Q: What does r²SCAN+D3(BJ) give for a neutral vacancy on the gallium sublattice (site 2 of 2) in InGaSe<sub>2</sub> in No. 156 (32 atoms per supercell) (remark: doubtful: the moment doesn't fit the electron count, so bands are partly filled on this k-mesh)?
A: The net spin magnetisation per cell is 0.778 μ_B and the max. atomic spin moment m<sub>s</sub> is 0.068 μ_B.

Task: estimate the r²SCAN+SOC result for a neutral antimony antisite on the tellurium site in AuSbTe<sub>2</sub> in No. 65 (32 atoms per supercell).
Answer: density of electronic states g(E) within roughly 0.4 eV on either side of the Fermi level 0.461 states/eV per atom

Q: What does r²SCANh give for K<sub>4</sub>Pd<sub>2</sub>TeSe<sub>3</sub> in No. 8 (remark: doubtful: it includes the strain energy of another functional's geometry)?
A: The enthalpy of mixing ΔH<sub>mix</sub> from the Cmc21 end members K<sub>2</sub>PdSe<sub>2</sub> and K<sub>2</sub>PdTe<sub>2</sub> is 10.04 meV per atom.

Q: What does r²SCAN give for the (110) surface of Li2MgIn in Fm-3m (11.7 Å film)?
A: The specific surface energy is 0.70 J/m².

Q: What does r²SCAN+D3(BJ) give for arsenic substituting for tellurium (site 3 of 3) in W<sub>2</sub>Mo<sub>2</sub>S<sub>5</sub>Te<sub>3</sub> in No. 156 (1 out of 9)?
A: The calculated HOMO-LUMO energy gap ΔE<sub>HL</sub> is 0.000 eV.

Task: estimate the rVV10 result for a neutral F vacancy (site 3 of 6) in AuSb2F12 in P-1 (30-atom cell, from the pure elements) (remark: doubtful: a missing or small moment may come from starting with too little spin, or none).
Answer: formation energy 2.56 eV

Q: What does r²SCAN+D3(BJ) give for a two-dimensional crystal of ScClI<sub>2</sub> in No. 12 (thickness 1 layer)?
A: The E<sub>vac</sub> − E<sub>VBM</sub> is 6.70 eV.

Task: estimate the LDA result for the (10-10) surface of Mg5Cu in P-62m (4.6 Å film) (remark: doubtful: it includes the strain energy of another functional's geometry).
Answer: specific surface energy 0.87 J/m²

Task: estimate the SevenNet-l3i5 (machine-learned potential) result for MnFeAl<sub>4</sub> in No. 123.
Answer: formation energy per atom -0.34 eV per atom

Q: What does LDA give for K<sub>3</sub>F<sub>2</sub>Br in No. 71?
A: The calculated E<sub>g</sub> is 4.20 eV.

Q: What does vdW-DF3-opt2 give for a (11-20) slab of Ba<sub>2</sub>PI in No. 166 (film thickness 11.7 Å)?
A: The E<sub>vac</sub> − E<sub>VBM</sub> is 3.35 eV.

Task: estimate the LDA result for a neutral oxygen interstitial defect in Pd<sub>5</sub>Au<sub>2</sub>Sb in No. 12 (32 atoms per supercell).
Answer: density of electronic states g(E) within roughly 0.4 eV on either side of the Fermi level 0.461 states/eV per atom